Simulation summary

| crystal | symmetry | functional | result |
|---|---|---|---|
| ordered Hf0.5Zr0.5Ge2 | No. 38 | r²SCAN | density of states at the Fermi energy including spin-orbit interaction 0.26 per eV per atom |
| AuSe2 | P21/m | r²SCAN | Pugh's ratio B/G 1.88; longitudinal wave speed c_L 2.49 km s⁻¹; shear-wave speed c_s 1.39 km s⁻¹; Debye velocity 1.54 km s⁻¹; θ_D 159 K; glass limit of κ_lat 0.35 W/mK |